DFT results

An O atom (bonded to 2 In and 1 Zn; 3.08 Å from the defect) at an O vacancy (charge +2; the missing O was bonded to 1 In, 1 Ga and 1 Zn; nearest metals Zn at 2.1 Å, Ga at 2.4 Å, In at 2.5 Å, In at 3.0 Å and Zn at 3.0 Å) in amorphous In-Ga-Zn oxide (In:Ga:Zn = 4:2:3) was studied in DFT-r2SCAN (remark: such values missed their lab check; a learned potential made the glass), where its NQCC C_Q for ¹⁷O equals 5.39 MHz and its EFG asymmetry parameter η equals 0.21. Within CCSD(T)//ωB97X-D3(BJ), the gas-phase dissociative electron attachment e⁻ + AsH(tBu) → As(tBu) + H⁻ (remark: not checked against measurements) is found to have a thermodynamic threshold (T = 0 K) of 2.17 eV. Within RPBE//rev-vdW-DF2, CH$_3$CHC(C)O* + O* -> CH$_2$CHC(C)O* + OH* on Ru (10$\bar{1}$5) is found to have an E$_{act}$ vs. separately adsorbed reactants of 1.92 eV. An In atom (neighbours O at 2.10, 2.11, 2.16, 2.18 and 2.22 Å; nearest metal Ga at 3.14 Å; 2.83 Å from the defect) at interstitial H (charge 0; as H on metal; nearest metals Zn at 1.9 Å, Zn at 1.9 Å, In at 2.8 Å, In at 3.0 Å and Ga at 3.2 Å) in amorphous In-Ga-Zn-O (In:Ga:Zn = 2:3:1) was studied in LAK on r2SCAN geometries (remark: a learned potential made the glass; this form is never the stable one in HSE06), where its s-projected atomic spin population (PAW sphere) equals -0.001 electrons, its spin-up minus spin-down p occupancy of the atom's PAW sphere equals -0.001 electrons and its d-orbital spin population in the atom's PAW sphere equals 0.001 electrons. Within RPBE, off-center N on the Cu site in monoclinic CuAl (C2/m, #12) (the 4i Cu site whose nearest neighbor is Al at 2.38 Å, cell with β = 125°) (remark: not checked against measurements) is found to have a relative formation energy of N (most stable site = 0) under extreme Cu-rich conditions, at which a native defect forms at no energy cost of 0.00 eV, a relative formation energy of N (most stable site = 0) under extreme Al-rich conditions, at which a native defect forms at no energy cost of 0.00 eV and a formation energy relative to the most stable N site, at the midpoint of the chemical potential range of 0.00 eV. Within HSE06-D3(BJ)//r2SCAN+rVV10, the reaction [C4H9O3P]H* + Hf(OtBu)4 → [C4H9O3P]Hf(OtBu)3* + tBuOH (Hf(OtBu)4 = tetrakis(tert-butoxo)hafnium) at a full inhibitor layer of butylphosphonic acid (bound by BuPO3H2 + OH* → PC4H10O3* + H2O; 3.3 per nm²), less one molecule per cell, on a-HfO$_2$ with a surface OH coverage of 6.7 per nm² (1.19 nm² cell) (remark: not checked against measurements; crowded by its periodic images; one patch of a glass that a learned potential made) is found to have a transition-state energy relative to the adsorbed state of 0.84 eV. Within r2SCAN ΔSCF on r2SCAN+rVV10 geometries, a surface N atom (bonded to 2 Si, and to C of the adsorbate; 0.3 Å below the adsorbate-free surface's top heavy atom) beside intact adsorbed acetic acid on bare β-Si$_3$N$_4$ (0001) surface (coverage 0.67 per nm²) (remark: its lab check passed, but had no case like this; the surface is metastable, as it has a lower form; at best metastable, as a reacted form is lower) is found to have a N 1s binding energy (referenced to the vacuum level of the adsorbate-free surface, calibrated to one measured line) of 403.79 eV, a N 1s binding energy shift relative to the substrate peak of 1.15 eV, an initial-state N 1s chemical shift referenced to the substrate signal of 1.12 eV and a screening component of the substrate-referenced nitrogen 1s binding-energy shift of 0.03 eV. An O atom (bonded to 1 In and 3 Zn; 4.00 Å from the defect) at interstitial H (charge +1; as a hydroxyl; nearest metals Zn at 2.5 Å, Zn at 2.5 Å, Zn at 2.6 Å, Zn at 2.7 Å and Ga at 3.2 Å) in amorphous In-Ga-Zn-O (In:Ga:Zn = 1:1:4) was studied in DFT-r2SCAN (remark: not checked against measurements; a learned potential made the glass; without the cell's charged background, about 0.2 eV higher per unit of positive charge; with the core hole its sign may differ), where its initial-state O 1s core-level binding energy shift relative to the O average in the defect-free film equals 0.52 eV and its initial-state O 1s core-level shift (CLS) from the same atom's binding energy in the pristine structure equals 0.47 eV. the gas-phase dissociative ionization e⁻ + CNMe → NMe + C⁺ + 2 e⁻ (parent molecule: methyl isocyanide) was studied in r2SCAN-D4//ωB97X-D3(BJ), where its thermodynamic threshold (T = 0 K) equals 20.12 eV. Within ωB97M-V/SMD//B3LYP-D4, the second intermediate in the aqueous cleavage of the Sn-O bond of Sn(OH)3-OZn(OH)(H2O)2 (a cluster model of an oxide of In, Ga, Zn or Sn, such as IGZO or ITO) by H2O2 (keeping its O-O bond) (3 further explicit waters, etchant at 1 mol/L, a path on which the metal first binds the new group; at this point: with the bond whole and a new group other than water on the metal) is found to have a Wiberg bond index of the Sn–O bond to the leaving group of 0.19, a central Sn atomic charge (IAO) of 1.93 e and an IAO charge on the leaving O of -0.80 e. Within LAK on r2SCAN geometries, an O atom (bonded to 3 Ga at 1.81 to 2.07 Å) in amorphous ternary oxide containing indium and gallium in a mole ratio of 1 to 5 (defect-free, quenched sample 1) (remark: such values missed their lab check; a learned potential made the glass) is found to have a NQCC C_Q for ¹⁷O of 5.89 MHz. Within r2SCAN ΔSCF on r2SCAN+rVV10 geometries, a surface Co atom (bonded to 7 Si, and to Si of the adsorbate; 0.6 Å below the adsorbate-free surface's top heavy atom) beside intact adsorbed SiH2 on adsorbate-free (111) surface of CoSi$_2$ with Si/Co/Si as its top three atomic layers (coverage 0.91 per nm²) (remark: its lab check passed, but had no case like this; its calibration, in a metal, may not carry over) is found to have a Co 2p3/2 BE (vs. E$_F$, one-point calibration to experiment) of 778.44 eV.